Calculated properties

Q: What does r2SCAN+U shifted to the HSE06 gap give for triclinic Na2CeNpBr8 in P-1?
A: The real part of the refractive index at 589 nm with the electric field 37° off the a axis is 1.71, the refractive index (589 nm, 52° from c) is 1.78 and the refractive index (589 nm, 38° from c) is 1.80.